* a W vacancy near the interface of amorphous HfO2 on monolayer WSe2, 3.2 Å into the monolayer WSe2 from interface 1, at a site bonded to 6 Se: HSE06+D3(BJ) (remark: one site in one model; a metastable level; the carrier is trapped on other atoms nearby; not converged with the cell's size; a broken-symmetry spin state; this method missed its lab check; includes rebonding) vertical level for charge -3 → -4 above the VBM of monolayer WSe2 1.75 eV, relaxation energy after the vertical transition from charge -3 to -4 0.85 eV, vertical level for charge -4 → -3 above the VBM of monolayer WSe2 1.13 eV, offset ΔQ of the potential energy minima in the configuration coordinate diagram, -3/-4 11.4 amu^½ Å